{"formula": "LaYIr2B2N2", "sg": "P4mm", "xc": "r2SCAN", "near-Fermi-level density of states (DOS, window half-width ≈ 0.2 eV) [states/eV per atom]": 0.203}
{"formula": "Y3SbSe2", "sg": "Immm", "xc": "r2SCAN", "near-Fermi-level density of states (DOS, window half-width ≈ 0.2 eV) [states/eV per atom]": 0.424}
{"formula": "SrPdAs", "sg": "P6_3/mmc", "case": "with the lattice vectors of SrPdP", "xc": "optB88-vdW", "near-Fermi-level density of states (DOS, window half-width ≈ 0.2 eV) [states/eV per atom]": 0.615}
{"formula": "GeSi8C", "sg": "R3m", "xc": "rev-vdW-DF2", "near-Fermi-level density of states (DOS, window half-width ≈ 0.2 eV) [states/eV per atom]": 0.058}
{"formula": "Ta2WMoP4", "sg": "P-6m2", "xc": "PBEsol", "near-Fermi-level density of states (DOS, window half-width ≈ 0.2 eV) [states/eV per atom]": 0.437, "modulus of rigidity (Hill average) [GPa]": 138.1, "Hill Young's modulus EH [GPa]": 345.1, "single-crystal elastic constant C11 [GPa]": 334.4, "single-crystal elastic constant C12 [GPa]": 131.4, "single-crystal elastic constant C13 [GPa]": 179.1}
{"formula": "ScNi5", "sg": "F-43m", "case": "+1.6% biaxial strain parallel to (111), zero out-of-plane strain", "xc": "r2SCAN", "near-Fermi-level density of states (DOS, window half-width ≈ 0.2 eV) [states/eV per atom]": 1.371, "elastic strain energy [meV per atom]": 8.015, "mean biaxial stress (tension positive) [GPa]": 6.246}
{"formula": "ZrTiPd2Cu2In2", "sg": "P-4m2", "xc": "HSE06", "near-Fermi-level density of states (DOS, window half-width ≈ 0.2 eV) [states/eV per atom]": 0.322}
{"formula": "Mg2LaZn2", "sg": "I4/mmm", "case": "-3% biaxial strain in the (110) plane", "xc": "r2SCAN", "near-Fermi-level density of states (DOS, window half-width ≈ 0.2 eV) [states/eV per atom]": 0.798, "mean biaxial stress (tension positive) [GPa]": -3.172}
{"formula": "tetragonal rutile vanadium dioxide", "xc": "PBEsol+SOC", "near-Fermi-level density of states (DOS, window half-width ≈ 0.2 eV) [states/eV per atom]": 0.516, "highest spin moment of any atom [μ_B]": 1.029, "maximum absolute local orbital moment [μ_B]": 0.023}
{"formula": "TaNbGe", "sg": "I4mm", "case": "on the lattice of TaNbSn", "xc": "WC", "near-Fermi-level density of states (DOS, window half-width ≈ 0.2 eV) [states/eV per atom]": 0.548, "avg. Fermi velocity vF [10⁵ m/s]": 4.455}
{"formula": "ZrV5O3", "sg": "P31m", "xc": "vdW-DF2", "near-Fermi-level density of states (DOS, window half-width ≈ 0.2 eV) [states/eV per atom]": 0.949}
{"formula": "Ra2ErMoO6", "sg": "Fm-3m", "xc": "r2SCAN", "remark": "doubtful: the cell isn't fully relaxed", "near-Fermi-level density of states (DOS, window half-width ≈ 0.2 eV) [states/eV per atom]": 0.757, "degree of spin polarisation around EF [%]": -99.72, "highest spin moment of any atom [μ_B]": 2.826}
{"formula": "Hf2Se3Te", "sg": "P3m1", "case": "-0.75% uniaxial strain along [1-100]", "xc": "r2SCAN", "near-Fermi-level density of states (DOS, window half-width ≈ 0.2 eV) [states/eV per atom]": 0.142}
{"formula": "TaAu2", "sg": "I4/mmm", "xc": "r2SCAN", "near-Fermi-level density of states (DOS, window half-width ≈ 0.2 eV) [states/eV per atom]": 0.604, "avg. Fermi velocity vF [10⁵ m/s]": 4.231}
{"formula": "Hf2AuCu", "sg": "P4/mmm", "xc": "optB88-vdW", "near-Fermi-level density of states (DOS, window half-width ≈ 0.2 eV) [states/eV per atom]": 1.160, "avg. Fermi velocity vF [10⁵ m/s]": 2.616}
{"formula": "Ca3Zn2Ga", "sg": "P4/mmm", "case": "+1% equibiaxial strain in (100)", "xc": "r2SCAN", "near-Fermi-level density of states (DOS, window half-width ≈ 0.2 eV) [states/eV per atom]": 0.497, "elastic strain energy [meV per atom]": 0.979, "mean biaxial stress (tension positive) [GPa]": 0.720}